First-principles data

Q: What does r²SCAN+rVV10 give for the reaction O-H* + Hf(NMe2)4 → O-Hf(NMe2)3* + HNMe2 (first ligand exchange) on GaN(0001), with OH on three in four of the top Ga atoms and H2O on the rest (1.05 nm² cell) (remark: this method missed its lab check on barriers; a barrierless path may exist; a lower path may exist; the polar slab has an unscreened field)?
A: The activation barrier (from the adsorbed state) is 0.38 eV and the transition-state energy (relative to the separated reactants) is -0.79 eV.

Task: estimate the a collision-limit estimate on ωB97M(2)//PBE0-D3(BJ) result for the gas-phase reaction Sc(NCO)3 → Sc(NCO)2 + NCO (remark: not checked against measurements).
Answer: log10 of an upper bound on the high-pressure rate constant in s⁻¹ (200 °C) -37.4, log10 of an upper bound on the high-pressure rate constant in s⁻¹ (300 °C) -27.6 and log10 of an upper bound on the high-pressure rate constant in s⁻¹ (400 °C) -20.7

Task: estimate the DFT-r2SCAN result for an O atom (bonded to 2 In and 2 Zn; 2.87 Å from the defect) at interstitial H (charge -1; as a hydroxyl; nearest metals Zn at 2.6 Å, In at 2.7 Å, In at 2.7 Å, In at 2.7 Å and In at 2.9 Å) in melt-quenched amorphous InGaZnO4 (quench rate 270 K/ps) (remark: such values missed their lab check; a learned potential made the glass; it may ionize in a larger cell; metals trap two of the electrons, and in HSE06 such forms are almost never as stable as charge +1).
Answer: quadrupole coupling C_Q of ¹⁷O -1.73 MHz and field-gradient asymmetry η 0.38

Q: What does r²SCAN on r²SCAN+rVV10 geometries give for a C atom (bonded to 3 F and C) of intact adsorbed CF3COOH on clean NiSi(010) (Pnma setting, b the shortest axis) (coverage 0.89 per nm²) (remark: the thin slab distorts; the surface is metastable, as it has a lower form; at best metastable, as a reacted form is lower)?
A: The Bader charge of C (ground state) is 1.84 e, the Bader charge of C (with the core hole, counting its charge) is 0.86 e and the adsorbate's gain of Bader electrons with the core hole (which overstates the charge transfer) is 0.42.

Task: estimate the DFT-r2SCAN result for Hf0.5Zr0.5O2:Ti (Pca2₁, Ti on 6.25% of cation sites) ((111) film at -3% biaxial strain, one quasi-random Hf15Zr15Ti2O64 cell, single domain, axis 1 the long one and 3 along the polarization as counted from fluorite) (remark: not checked against measurements).
Answer: elastic constant C11 434 GPa, elastic constant C22 418 GPa, elastic constant C33 393 GPa, elastic constant C23 138 GPa, elastic constant C13 134 GPa and elastic constant C12 180 GPa

Q: What does optB88-vdW//rev-vdW-DF2 give for the loss of one H atom from adsorbed CH2CHCH2 to the Ni(111) surface, leaving CH2CHCH* and H* (remark: not checked against measurements)?
A: The reaction energy (each species adsorbed separately) is 0.04 eV.

Task: estimate the HSE06-D3(BJ)//r²SCAN+rVV10 result for the reaction O-H* + MoCl5 → O-MoCl4* + HCl at a full inhibitor layer of trimethoxy(propyl)silane (bound by Si(nPr)(OMe)3 + H* → SiC5H13O2* + CH4O; 2.0 per nm²) on amorphous TiO2 with 4.1 OH per nm² (1.46 nm² cell) (remark: not checked against measurements; from a constrained structure, not a true saddle; one patch of a glass that a learned potential made).
Answer: transition-state energy (relative to the separated reactants) -0.07 eV, activation barrier (from the adsorbed state) 0.80 eV and shift of the transition-state energy by the inhibitor (inhibited less uninhibited surface, each at its best site) 1.05 eV

Q: What does ωB97M-V//ωB97X-D3(BJ) give for electron-impact dissociative attachment of GaFI gas forming GaI and F⁻ (remark: not checked against measurements)?
A: The thermochemical threshold energy at 0 K is -0.11 eV.

Task: estimate the DFT-r2SCAN result for an O atom (bonded to 4 Zn; 3.73 Å from the defect) at interstitial H (charge -1; as a hydroxyl; nearest metals Zn at 2.3 Å, Zn at 2.4 Å, Zn at 2.4 Å, Zn at 2.5 Å and In at 2.8 Å) in In-Zn-O in the amorphous phase (In:Zn at. ratio 1:5) (remark: not checked against measurements; a learned potential made the glass; it may ionize in a larger cell; metals trap two of the electrons, and in HSE06 such forms are almost never as stable as charge +1; without the cell's charged background, about 0.2 eV higher per unit of positive charge; with the core hole its sign may differ).
Answer: initial-state O 1s binding-energy shift (relative to its element's mean in the defect-free film) -0.20 eV and initial-state O 1s binding-energy shift (relative to the same atom without the defect) -0.04 eV

Task: estimate the DFT-HSE06 result for SrPdCd2 in Cmcm (r2SCAN structure, axes a < c < b).
Answer: product ρλ of resistivity and mean free path (constant mean free path, along a) 14.3 ×10⁻¹⁶ Ω m², product ρλ of resistivity and mean free path (constant mean free path, along b) 24.7 ×10⁻¹⁶ Ω m², product ρλ of resistivity and mean free path (constant mean free path, along c) 11.1 ×10⁻¹⁶ Ω m² and product ρλ of resistivity and mean free path (constant mean free path, from the conductivity's mean over directions) 15.0 ×10⁻¹⁶ Ω m²

Q: What does RPBE//rev-vdW-DF2 give for the reaction SiF2* → SiF* + F* on Si/Ti-terminated Ti5Si3(0001) (remark: its magnetic state may differ from rev-vdW-DF2's; the program warned about an electronic state; the barrier may be too low, as DFT didn't follow the whole path)?
A: The energy of the transition state relative to the gas-phase reactant is -1.54 eV.

Q: What does PBEsol + Boltzmann transport with a constant mean free path give for LaIn3 in Pm-3m (r2SCAN structure) (remark: the same calculation in r2SCAN missed its lab check; the mean Hall coefficient's sign depends on the scattering that is assumed)?
A: The ordinary weak-field Hall coefficient at 295 K (negative if electron-like) is 0.841 ×10⁻¹⁰ m³/C.

Q: What does ωB97M-V/C-PCM//B3LYP-D4 give for the aqueous cleavage of the Si-N bond of Si(NHSiH3)2(OH)-NHSiH3 (a cluster model of silicon nitride) by HF with H3O⁺ (3 further explicit waters, etchant at 1 mol/L, its parts already together, associative path) (remark: this method missed its lab check; the change with temperature is unreliable; ωB97M-V's Si-N barriers are far below those from measured etch rates)?
A: The log10 of the Eyring rate per bond in s⁻¹ (80 °C, 1 mol/L of preassociated etchant) is 7.3.

Task: estimate the DFT-r2SCAN result for slip by [100] on (001) in NiSi2 in Fm-3m (between atomic planes 1.31 Å apart, under 3% compressive strain along the plane's normal, counting the work against that constant stress) (remark: not checked against measurements).
Answer: unstable stacking fault energy (also relaxed sideways) 1720 mJ/m² and fraction of the slip at the energy's maximum (also relaxed sideways) 0.31

Task: estimate the DFT-r2SCAN result for Cl substituting for Si at the metastable form of the coincidence interface of tetragonal MoSi2(110) with O-terminated α-quartz SiO2(0001) (most stable site, one solute atom per 1.59 nm², matched at 9:7 surface cells, rotated by 19°, SiO2 strained by 4.4% and 4%) (remark: an idealized interface, with no sites tried inside the SiO2; the partner has distorted; the clean interface may be only metastable; the host has moments that may be an artifact).
Answer: shortest Cl-Si distance from the solute 2.29 Å, shortest Cl-Mo distance from the solute 2.49 Å, shortest Cl-O distance from the solute 2.80 Å, Bader charge of the Cl solute -0.73 e and Voronoi volume of the Cl solute 20.9 Å³

Q: What does r²SCAN+rVV10 give for an inhibitor layer of methanethiol (bound by MeSH + OH* → CH3S* + H2O) on amorphous Al2O3 with 7.2 OH per nm² (1.11 nm² cell) (remark: this method missed its lab check on layers' densities and losses; one patch of a glass that a learned potential made; the slab has a lower form)?
A: The reaction energy per added molecule (from 0 to 0.9 per nm²) is 0.22 eV, the reaction energy per added molecule (from 0.9 to 1.8 per nm²) is 0.29 eV, the reaction energy per added molecule (from 1.8 to 2.7 per nm²) is 0.23 eV and the reaction energy per added molecule (from 2.7 to 3.6 per nm²) is 0.32 eV.

Q: What does DFT-r2SCAN give for a Zn atom (bonded to 4 O; 3.68 Å from the defect) at an O vacancy holding two H (charge 0; as two H on metals; the missing O was bonded to 3 In and 1 Ga; nearest metals Ga at 1.9 Å, In at 2.3 Å, In at 2.6 Å, In at 2.6 Å and Ga at 3.3 Å) in amorphous In-Ga-Zn-O (In:Ga:Zn = 2:1:2) (remark: such values missed their lab check; a learned potential made the glass)?
A: The quadrupole coupling C_Q of ⁶⁷Zn is 16.0 MHz and the field-gradient asymmetry η is 0.41.

Task: estimate the r²SCAN + T-matrix and Boltzmann transport result for Mo on Si's site in 4H-SiC in P63mc (4H polytype, quasi-cubic (k) Si site, charge +2, no free-carrier scattering, 1e20 defects/cm³, averaged over directions) (remark: this method missed its lab check on dopants that give free carriers; the defect's scattering is probably a little low).
Answer: lattice thermal conductivity at 300 K (with only the defect's force-constant change) 280 W/(m K)

Task: estimate the r²SCAN + T-matrix and Boltzmann transport result for an arsenic atom occupying a nitrogen lattice site (As_N) in β-Si3N4 (6h N site, neutral, As relaxed off the site, averaged over directions) (remark: this method missed its lab check; may not be converged in the phonon mesh; rough, as it's largely extrapolated to long waves; this method makes the pure crystal's conductivity far too high).
Answer: lattice thermal conductivity at 300 K (1e21 defects/cm³) 26.7 W/(m K)

Task: estimate the DFT-HSE06 result for a single F-for-O substitution in an amorphous oxide with cation composition In:Ga:Zn = 4:2:3 (at an O site originally bonded to In at 2.09 Å, In at 2.19 Å, In at 2.24 Å, In at 2.28 Å, Fermi level at the conduction band minimum, against ½F2 and ½O2) (remark: a learned potential made the glass; not checked against measurements; one site in one model).
Answer: formation energy (charge +1) -1.52 eV and formation energy (charge -1) -0.07 eV

Task: estimate the r²SCAN ΔSCF on r²SCAN+rVV10 geometries result for a surface As atom (bonded to H and 3 Ga; 0.4 Å below the adsorbate-free surface's top heavy atom) beside reacted HCl (split into Cl (on Ga) and H (on As)) on bare GaAs (110) substrate (coverage 0.74 per nm²) (remark: its lab check passed, but had no case like this; other products may be lower).
Answer: core-level As 3d5/2 binding-energy shift (relative to the substrate's own line) 0.83 eV, initial-state part of the As 3d5/2 shift (relative to the substrate's own line) 0.49 eV and final-state (screening) part of the As 3d5/2 shift (relative to the substrate's own line) 0.34 eV

Q: What does r²SCAN+rVV10 give for a bilayer of α-In2Se3-type In2S3 (fourfold side up) on α-In2Se3-type In2S3 (fourfold side down) in AbBcA BaCcB stacking (sites lettered from the bottom, anions in capitals, doped by two symmetric gates, carriers at 300 K, atoms held fixed) (remark: not checked against measurements; rough if the carriers fill a light pocket)?
A: The Fermi level minus the valence band maximum with 3×10¹³ holes per cm² is 41 meV, the Fermi level minus the valence band maximum with 1×10¹³ holes per cm² is 71 meV, the Fermi level minus the valence band maximum with 0.3×10¹³ holes per cm² is 103 meV, the Fermi level minus the conduction band minimum with 0.3×10¹³ electrons per cm² is 27 meV, the Fermi level minus the conduction band minimum with 1×10¹³ electrons per cm² is 92 meV and the Fermi level minus the conduction band minimum with 3×10¹³ electrons per cm² is 248 meV.

Q: What does ωB97M(2) with measured sublimation enthalpies and rev-vdW-DF2's formation energy of the solid give for the reaction 6 Al(C2H5)3(g) + Ru(CO)4(g) → RuAl6(s) + 9 C2H4(g) + 9 C2H6(g) + 4 CO(g) (remark: the same calculation in ωB97M-V missed its lab check)?
A: The reaction enthalpy at 298 K is 0.20 eV.

Q: What does r²SCAN-D4//ωB97X-D3(BJ) give for the gas-phase ligand exchange Pt(MeCp)(CH3)3 + Al(CH3)3 → Pt(CH3)4 + Al(MeCp)(CH3)2 (remark: not checked against measurements)?
A: The reaction enthalpy at 298 K is 118.1 kJ/mol.